{"compound": "SnSi5N8", "space_group": "Pm, no. 6", "method": "GFN1-xTB (tight binding)", "compression modulus [GPa]": 147}